compound & symmetry & system & functional & remark & result \\
\hline
4H-SiC & P63mc & N on C's site next to S on C's site, 4H polytype, charge 0, spin 1/2, on the hexagonal site of C and the quasi-cubic site of C, about Cs symmetry, nucleus: C with 4 Si at 1.84 to 1.89 Å, 1.84 Å from the atom with the most spin & DD-PBE0 on HSE06 geometries & probably depends on the cell's size; rough, as it's sensitive to the k-mesh & isotropic ¹³C hyperfine coupling constant 47.3 MHz; dipolar part of the ¹³C hyperfine interaction, (A∥ − A$_{iso}$)/2 1.13 MHz \\
gaseous SiMeCl3 & - & name: trichloro(methyl)silane & binary-encounter-Bethe (BEB) theory on G0W0 levels//ωB97X-D3(BJ) & this method missed its lab check & peak value of the total electron ionisation cross-section Q$_{ion}$ 15.8 Å² \\
wurtzite GaN with Li on 12.5% of the cation sites and Hf on 25% of the cation sites & - & stress-free, one quasi-random Ga30Hf12Li6N48 cell, lowest unconstrained path found for polarization reversal in 48 formula units & r2SCAN meta-GGA & not checked against measurements & polarisation switching barrier 64.8 meV per formula unit \\
boron nitride & #216 & nitrogen self-interstitial, charge 0, D2 but nearly D2d symmetry, local vibrational mode: the 2nd highest of 2 & RPBE at r²SCAN's lattice & may lie within the host's longitudinal optical band & wave number within the harmonic approximation 1367 1/cm \\
bilayer of GaSe-type In2SSe (S-In-In-Se from the bottom) on InSe midway between AbbA BaaB and AbbA CbbC stacking & - & stacking written from the bottom layer up, anion sites capitalized, lattice mismatch fully accommodated by strain & rev-vdW-DF2 & not checked against measurements; sensitive to the choice of valence shells & stacking energy relative to AbbA BaaB 16.51 meV per unit cell; distance from the top atomic plane of the lower layer to the bottom atomic plane of the upper layer 3.107 Å \\
hexagonal gallium nitride & - & tin dopant on a gallium site next to a nitrogen self-interstitial, charge 0, C1 but nearly Cs symmetry, atom: the defect's N, with 1 N, 2 Ga and 1 Sn as neighbours & r2SCAN meta-GGA & - & highest single-atom vibrational wavenumber with all other atoms frozen 838 1/cm; Einstein wavenumber along the intermediate principal axis (all other atoms fixed) 499 1/cm; ν̃_E (softest axis, all other atoms fixed) 474 1/cm \\
indium gallium zinc oxide & #160 & silver dopant on an indium site, direction-averaged, ordered cell, neutral charge state with 2 unpaired electrons, n$_{def}$ = 1×10^20 cm^-3 & PBEsol (partly with r²SCAN force constants) + T-matrix and Boltzmann transport & the same calculation in r2SCAN missed its lab check; leaves out scattering by the defect's spin or reorientation; the change in the bonds probably reaches beyond the atoms calculated; the real, disordered material conducts heat much less well; probably a little high, from the phonon mesh & suppression of the phonon thermal conductivity at 300 K 4.7 %; excess thermal resistivity at 300 K 2.2 m K/kW \\
amorphous mixed oxide of indium, gallium and zinc in the atomic proportions 4:1:1 & - & O atom (bonded to 2 In and 1 Ga; 3.90 Å from the defect) at interstitial H (charge -1; as a hydroxyl; nearest metals In at 2.6 Å, In at 2.7 Å, In at 2.8 Å, Zn at 3.2 Å and In at 3.2 Å) & LAK on r²SCAN geometries & such values missed their lab check; a learned potential made the glass; it may ionize in a larger cell; metals trap two of the electrons, and in HSE06 such forms are almost never as stable as charge +1 & ¹⁷O quadrupole coupling constant (C_Q) 5.08 MHz \\
clean Rh(111) & - & C atom (in C5H7O2; bonded to O and 2 C, and to Rh of the surface; one of 2 alike) of the adsorbed product of the step Cu(acac)2 → Cu(acac)* + acac*, surface concentration Γ = 1.01 nm⁻² & r²SCAN ΔSCF on r²SCAN+rVV10 geometries & its lab check passed, but had no case like this; the product may have lower forms & C 1s binding energy (referenced to the Fermi level, calibrated to one measured line) 284.95 eV \\
diamond cubic silicon & #227 & substitutional germanium next to substitutional platinum, μ$_{tot}$(q = +2) = 0 μB, μ$_{tot}$(q = +1) = 1 μB & HSE06 + one-dimensional multiphonon theory & the pair isn't bound at some charges; such values missed their lab check badly, and real capture can be far faster & direct nonradiative multiphonon hole capture cross section at T = 300 K, initial charge state +1 2.7e-16 cm²; direct nonradiative multiphonon hole capture cross section at T = 150 K, initial charge state +1 1.3e-16 cm²; direct nonradiative multiphonon hole capture cross section at T = 450 K, initial charge state +1 3.3e-16 cm²; C$_p$ (300 K, direct multiphonon capture, defect charge q = +1 before capture) 4.1e-09 cm³/s; thermal activation energy of σ$_p$ near 300 K, hole capture by the defect in charge state +1 0.02 eV \\
a single Ta adatom on bare rutile TiO2(110) & - & unreacted with the surface & HSE06+D3(BJ)//r²SCAN+rVV10 & the same calculation in r2SCAN+rVV10 missed its lab check; rests on an intact structure that is metastable against reacting with the surface; the program warned about an electronic state; depends on the slab's thickness & energy released on adsorbing a free atom from vacuum (positive if exothermic) 5.13 eV \\
amorphous mixed oxide of indium, gallium and zinc in the atomic proportions 3:1:1 & - & O atom (bonded to 2 In and 1 Ga; 3.39 Å from the defect) at an O vacancy holding two H (charge 0; as two H on metals; the missing O was bonded to 4 In; nearest metals In at 2.1 Å, In at 2.2 Å, In at 2.4 Å, In at 2.6 Å and In at 3.8 Å) & HSE06 on r²SCAN geometries & such values missed their lab check; a learned potential made the glass; the structure isn't a minimum in HSE06 & ¹⁷O quadrupole coupling constant (C_Q) 5.54 MHz \\
Mo(PhEt)2/purge/NH$_3$/purge sequence for thermal Mo ALD on Mo(111) & - & doses: 10 Pa for 2 s then 100 Pa for 10 s, with 5 s purges, PhEt: ethylbenzene & a mean-field microkinetic model on optB88-vdW//rev-vdW-DF2 (worse than guessing on published processes) & this model missed its lab check; the precursor already loosens a ligand as it lands; the model has no sink for the precursor's carbon, so any that stays limits growth; saturation is unsure, as dense layers rebuild the surface; unlimited, CVD-like growth from an endless supply of gas, with solid C favoured; not yet steady & net Mo growth per cycle at 200 °C 0.17 atoms/nm² \\
Pca21 HfO$_2$ with N replacing 1.56% of the anions and H replacing 1.56% of the anions & - & polarization flipped uniformly in a stress-free Hf$_{32}$O$_{62}$NH cell, Pbcm route with oxygen moving to the other side of the cation planes & r2SCAN meta-GGA & the same calculation in r2SCAN+rVV10 missed its lab check; real films switch at far lower fields & E$_c$ (intrinsic, max. path slope, forward) 19.9 MV/cm; intrinsic coercive field for backward switching, from the steepest slope of the energy path 19.9 MV/cm \\
a single S adatom on Ir(111) & - & - & transition-state theory on r²SCAN+rVV10 & this method missed its lab check on barriers & Γ$_{hop}$ per path in the easiest direction at 25 °C 7.2 s⁻¹; Γ$_{hop}$ per path in the easiest direction at 100 °C 1800 s⁻¹; Γ$_{hop}$ per path in the easiest direction at 250 °C 1e+06 s⁻¹; Γ$_{hop}$ per path in the easiest direction at 400 °C 3.4e+07 s⁻¹ \\
In-Ga-O in the amorphous phase (In:Ga at. ratio 2:1) & - & O atom (neighbours Ga at 1.88 Å (which has 5 O), In at 2.07 Å (5 O), In at 2.22 Å (6 O); 3.53 Å from the defect) at an O vacancy (charge +2; the missing O was bonded to 2 In and 1 Ga; nearest metals Ga at 2.6 Å, In at 2.6 Å, In at 2.8 Å, In at 3.2 Å and In at 3.4 Å) & LAK ΔSCF on r²SCAN geometries & not checked against measurements; a learned potential made the glass; includes a lasting rearrangement of the glass; without the cell's charged background, about 0.2 eV higher per unit of positive charge & O 1s binding energy relative to the average for oxygen in the defect-free film -0.20 eV \\